First-principles data

* a single Al adatom on a free monolayer of MoS2, with one top S in 16 missing, unreacted with the surface: rev-vdW-DF2 (remark: the same calculation in r2SCAN+rVV10 missed its lab check) energy released on adsorbing a free atom from vacuum (positive if exothermic) 2.58 eV
* bare Ru(0001) versus amorphous SiO2 with 4.1 OH per nm², initial uptake of tricarbonyl(trimethylenemethane)ruthenium after the inhibitor 3-hexyne (100 Pa; a full layer wherever it stays), precursor at 10 Pa: transition-state theory on rev-vdW-DF2//r²SCAN+rVV10 (no better than guessing on published processes) (remark: this method missed its lab check on sticking probabilities; first steps on ideal surfaces, not a film's selectivity; one patch of a glass that a learned potential made; the limits are for a further step that takes 1 s or no time; the reference surface relaxed to a lower form; the slab has a lower form; this approach missed its lab check on selectivity; uptake on Ru(0001) is rough) lower limit of log_10[R_uptake(Ru(0001))/R_uptake(SiO2)] at 250 °C -13.4, lower limit of log_10[R_uptake(Ru(0001))/R_uptake(SiO2)] at 350 °C -11.2, upper limit of log10 of the uptake rate on Ru(0001) over that on SiO2 at 250 °C -11.0, upper limit of log10 of the uptake rate on Ru(0001) over that on SiO2 at 350 °C -7.1
* In,Nb-codoped polar orthorhombic HfO2 (Pca2₁) with 12.5% In and 12.5% Nb on the cation sites, σ = 0, one Hf24In4Nb4O64 SQS supercell, coherent polarization reversal with polar/spacer layer exchange: r2SCAN (remark: the same calculation in r2SCAN+rVV10 missed its lab check; real films switch at far lower fields) forward-switching intrinsic Ec, from the steepest gradient of the energy–polarization path 17.4 MV/cm, intrinsic Ec from the steepest slope of the path (backward) 17.2 MV/cm
* V(001)/P4mm-PbTiO3(001)/V(001) junction in short circuit, 17 cation planes thick, ending in PbO, bcc V strained to fit the film, abrupt single-domain model, at the interface that the polarization points away from: r²SCAN+rVV10 (remark: not checked against measurements; the electrode is strained by up to 7.9%) N_contacts/A for O(film)–V(electrode) 6.6 per nm², minimum distance between O in the film and V in the electrode 1.75 Å, ⟨d⟩ of O(film)–V(electrode) contacts 1.75 Å, N_contacts/A for Pb(film)–V(electrode) 33.2 per nm², minimum distance between Pb in the film and V in the electrode 2.80 Å, ⟨d⟩ of Pb(film)–V(electrode) contacts 3.39 Å
* a-Al2O3 with a surface OH coverage of 7.2 per nm², tricarbonyl(cycloheptatriene)molybdenum adsorbed on a full inhibitor layer of acetic acid (bound by AcOH + OH* → C2H3O2* + H2O; 5.4 per nm²), A = 1.11 nm² per cell: transition-state theory on rev-vdW-DF2//r²SCAN+rVV10 (remark: not checked against measurements; one patch of a glass that a learned potential made; the reference layer relaxed to a lower form; the slab has a lower form; with estimated vibrations) log10 of the molecular desorption rate constant in s⁻¹ at 150 °C 12.3
* reaction Al(EtCp)I2* → AlI2* + (EtCp)* on Al/Co-terminated CoAl(110): r²SCAN+rVV10//rev-vdW-DF2 (remark: the same calculation in rev-vdW-DF2 missed its lab check; a bond is so stretched that an adsorbate may be little more than its pieces; the energy of spin polarization is rev-vdW-DF2's; the program warned about an electronic state; the barrier may be far too high, as the path may not begin at the reactant's lowest pose; the slab's lower magnetic state isn't used) forward barrier Ea,fwd, referenced to the adsorbed reactant 1.67 eV
* F_O defect in amorphous InGaZnO4, on O site, pre-defect bond distances 1.83 Å to Ga and 2.11/2.18/2.27 Å to In, EC − EF = 0, w.r.t. ½F2 and ½O2: HSE06 (relaxed in HSE06) (remark: a learned potential made the glass; not checked against measurements; one site in one model) E_f (q = +1) -0.57 eV
* amorphous In-Ga-Zn oxide (In:Ga:Zn = 4:1:1), O atom (bonded to 1 In, 1 Ga and 2 Zn; 3.49 Å from the defect) at interstitial H (charge -1; as H on metal; nearest metals Zn at 1.7 Å, In at 2.3 Å, In at 2.4 Å, In at 2.5 Å and In at 3.0 Å): r2SCAN (remark: not checked against measurements; a learned potential made the glass; usually not the lowest form at this charge; includes a lasting rearrangement of the glass; without the cell's charged background, about 0.2 eV higher per unit of positive charge; with the core hole its sign may differ) initial-state O 1s core-level shift (CLS) from the mean O binding energy in the defect-free film 0.12 eV, initial-state contribution to the O 1s binding energy shift, referenced to the same atom with no defect present -0.10 eV